Computed values

K5AuCl4 [C2/m] by PET-OMat-S+D3(BJ) (machine-learned potential) (remark: without LO-TO splitting) => ω$_{max}$(Γ) 162 cm-1